Computed values

formula, space group, system, method, remark, result
ordered K0.5Na0.5MgP, "P4mm, no. 99", "neutral potassium on the sodium site, 24-atom supercell", HSE06, -, calculated widest gap near the Fermi level 2.243 eV; calculated gap between filled and empty levels 2.243 eV
WRu3, I4/mmm, "(100) surface, 5.7 Å film", HSE06, doubtful, density of states within about 0.2 eV of the Fermi level 0.834 states/eV per atom
Ga6InP3As4, "P1, no. 1", "neutral arsenic vacancy (site 1 of 4), 28-atom supercell", optB88-vdW, -, calculated gap between filled and empty levels 0.000 eV
lutetium bismuth oxide (Lu2BiO2), "I4/mmm, no. 139", "(101) slab, film thickness 7.2 Å", HSEsol, -, density of states within about 0.2 eV of the Fermi level 0.188 states/eV per atom
V-Cr compound VCr, "Cmmm, no. 65", "(010) slab, film thickness 4.1 Å", LDA, -, density of states within about 0.2 eV of the Fermi level 1.620 states/eV per atom
Sc-Pd-Cu compound Sc3Pd2Cu, "P-3m1, no. 164", "(10-10) slab, film thickness 8.0 Å", HSE06, doubtful: it includes the strain energy of another functional's geometry, surface energy 1.44 J/m2
TaN, I41md, "(110) surface, 13.3 Å film", HSE06, -, electron affinity 2.36 eV
ReI3, P21/m, "Mo substituting for Re (7-fold site), 1 in 6", HSE06, -, calculated gap between filled and empty levels 0.794 eV; net spin moment of the cell 1 μB; largest spin moment on one atom 0.710 μB
vanadium platinum boride (VPtB), "Cmcm, no. 63", -, r2SCAN, -, volume 11.2 Å³/atom
Ag2MgGeO4(100) surface, "I-4, no. 82", film thickness 7.5 Å, PBEsol, -, surface energy 0.95 J/m2
Sr-Rh-Au compound Sr8RhAu2, "C2/m, no. 12", -, HSE06, -, calculated band gap 0.00 eV
CsRbCa2H6, Fm-3m, -, PBEsol, -, static dielectric constant 10.9
W-Ag compound W5Ag2, "C2/m, no. 12", -, PBEsol, -, density of states within about 0.2 eV of the Fermi level 0.514 states/eV per atom
Sc2AlN3, Pmmn, "Ga substituting for Sc (site 2 of 2), 1 in 16", r2SCAN, -, substitution energy 4.08 eV
SnPtS2Te2, Imm2, -, PBEsol, without LO-TO splitting, highest zone-center phonon frequency 287 cm-1
Pt-Cu-Al compound PtCu2Al, "I-4m2, no. 119", "(100) slab, film thickness 5.6 Å", HSE06, doubtful, work function 4.62 eV
Sc-Rh-Zn compound Sc2RhZn, "Fm-3m, no. 225", -, rMS-RPBEl, -, density of states within about 0.2 eV of the Fermi level 0.574 states/eV per atom; mean Fermi velocity 5.696 10⁵ m/s
La6PtSe5, C2/m, "neutral Se vacancy (site 3 of 3), 36-atom cell", r2SCAN, -, density of states within about 0.4 eV of the Fermi level 0.678 states/eV per atom
barium iridium rhodium silicide (BaIrRhSi2), "I-4m2, no. 119", "(100) slab, film thickness 6.1 Å", WC, -, work function 3.48 eV
Ir-Rh-Al compound Ir3RhAl4, "I4/mmm, no. 139", "(100) slab, film thickness 8.4 Å", r2SCAN+SOC, -, density of states within about 0.2 eV of the Fermi level 0.388 states/eV per atom
cadmium tin selenide (CdSn3Se4), "P4/mmm, no. 123", "germanium-on-tin substitution (site 2 of 2), site fraction 1/12", r2SCAN, "doubtful: the cells may differ in a second way, such as a distortion that only some of them made, so their differences needn't come from the stated change", lattice constant c 11.88 Å; mean distance from the doped site to its 6 nearest neighbours 2.986 Å; change in volume per atom 3.257 %
Ag2HfCl6, P-31m, "sheet, 1 layer", HSE06+D3, -, calculated band gap 4.13 eV
Sc-Zr-Ga compound ScZrGa4, "Imm2, no. 44", "(010) slab, film thickness 9.8 Å", HSE06, -, calculated band gap 0.00 eV
Ag2MgSiS4, "I-42m, no. 121", "neutral magnesium on the silicon site, 32-atom supercell", PBEsol+D3(BJ), "doubtful: the moment doesn't fit the electron count, so bands are partly filled on this k-mesh", net spin moment of the cell 1.034 μB; largest spin moment on one atom 0.058 μB